| compound | symmetry | method | result |
|---|---|---|---|
| Cs3FeBr5 | I4/mcm | r²SCAN+U+rVV10 | heat of formation -1.7 eV atom⁻¹ |
| Ca7SnGe2N2 | #65 | r2SCAN | Im ε_inter at ħω = 3 eV 9.3; Im ε_inter at ħω = 5 eV 5.7 |
| RbSb2Cl7 | P-1 | HSE06 | computed energy gap 4.2 eV |
| Pt2CrS6 | #12 | r²SCAN+rVV10 | average Bader volume of Pt 15.5 Å3; average Bader volume of Cr 9.4 Å3; average Bader volume of S 21.6 Å3 |